## tetragonal Pb$_2$HfSnO$_6$ (P4mm)
MACE-MPA-0+D3(BJ) (machine-learned potential) results
cell volume per atom: 14.1 Å3/atom

## Cu6AlBi (P-6m2)
vdW-DF-cx results
density of states within about 0.4 eV of the Fermi energy: 0.306 states/eV per atom

## B2 YCu, Cu-site Cd ($\mathrm{Cd_{Cu}}$), 1 of 16 replaced
PET-MAD-S 1.6 (machine-learned potential) results
energy of substitution: -0.14 eV

## InGaAl2O6 (R3), Pb substituting for Al (site 2 of 2), 1 in 8
PBE results
total spin magnetic moment of the cell: 0.926 Bohr magnetons
max. atomic spin moment m$_s$: 0.214 Bohr magnetons

## rhombohedral VTaC$_2$ (R$\bar{3}$m), Ta-site Nb ($\mathrm{Nb_{Ta}}$), 1 of 7 replaced
PET-MAD-S 1.6 (machine-learned potential) results
energy of substitution: 0.16 eV

## hexagonal TaW$_2$Mo$_2$N$_5$ (P$\bar{6}$m2), W-site Nb ($\mathrm{Nb_{W}}$), 1 of 8 replaced
PBE results
lattice constant a: 2.895 Å
unit cell dimension c: 14.38 Å
mean dopant-site bond length (CN = 6): 2.214 Å
relative variation of the volume per atom: 0.260 %

## orthorhombic SnGeO$_4$ (Pmn2$_1$), neutral O monovacancy ($\mathrm{V_{O}}$) (next to 3 Sn), 24-atom simulation cell, with respect to the elemental phases
PBE results
formation energy: 3.69 eV

## tetragonal Na$_2$Au (I4/mcm), Na-site Cd ($\mathrm{Cd_{Na}}$), 1 of 16 replaced
PBE results
density of states within about 0.4 eV of the Fermi energy: 0.297 states/eV per atom

## orthorhombic Al$_4$HfZrO$_{10}$ (Amm2)
MACE-MPA-0 (machine-learned potential) results
remark: doubtful: the cell and its end members may not have kept one structure
ΔE$_{mix}$ vs. Cmcm Al$_2$ZrO$_5$ and Cmcm Al$_2$HfO$_5$: -0.140 meV atom⁻¹

## monoclinic Sn$_2$Ge$_2$SeS$_2$Te (Pm)
LDA results
theoretical energy band gap: 0.26 eV

## boron nitride, N-site S ($\mathrm{S_{N}}$) in a sheet, 1 of 16 replaced
PBEsol results
remark: doubtful
valence band maximum below the vacuum level: 2.92 eV

## orthorhombic hafnium(IV) oxide(100) surface (Pca2$_1$), 10.4 Å thick film
PBEsol results
conduction band minimum below the vacuum level: 3.00 eV
experimental value: HfO2 (phase not stated): electron affinity = 2.5 eV